Calculated properties

DFT (r2SCAN) run on SrTiGeO5 [#14] finished: average Bader volume per Sr atom = 16.3 Å3, average Bader volume per Ti atom = 6.9 Å3, average Bader volume per Ge atom = 7.8 Å3, average Bader volume per O atom = 14.3 Å3
r2SCAN shifted to the HSE06 gap run on YMgCuP2 [P3m1] finished: n(E ⊥ c) at 589 nm = 4.45, refractive index along the c axis at 589 nm = 4.72